Computed values

DFT-r2SCAN predicts that an H atom (of a hydroxyl; nearest O at 0.987 and 1.99 Å; its O has Zn at 2.01 Å (which has 4 O), Zn at 2.02 Å (4 O), Zn at 2.03 Å (3 O)) at interstitial H (charge -1; as a hydroxyl; nearest metals Zn at 2.4 Å, Zn at 2.4 Å, Zn at 2.5 Å, Zn at 2.8 Å and In at 2.9 Å) in a-In–Ga–Zn–O with cation ratio In:Ga:Zn = 1:1:2 (remark: such values missed their lab check, which had only other elements; a learned potential made the glass; it may ionize in a larger cell; metals trap two of the electrons, and in HSE06 such forms are almost never as stable as charge +1; includes a lasting rearrangement of the glass) has a quadrupolar coupling C_Q(²H) of 0.233 MHz and an electric-field-gradient (EFG) asymmetry η of 0.03.

LAK on r2SCAN geometries predicts that an H atom (of a hydroxyl; nearest O at 1.022 and 1.56 Å; its O has Zn at 1.99 Å (which has 4 O), Zn at 2.07 Å (4 O), In at 2.17 Å (5 O)) at interstitial H (charge +1; as a hydroxyl; nearest metals Zn at 2.4 Å, Zn at 2.5 Å, Zn at 2.5 Å, Zn at 2.6 Å and In at 2.7 Å) in amorphous In-Zn oxide (In:Zn = 1:5) (remark: such values missed their lab check, which had only other elements; a learned potential made the glass) has a quadrupolar coupling C_Q(²H) of 0.143 MHz and an electric-field-gradient (EFG) asymmetry η of 0.05.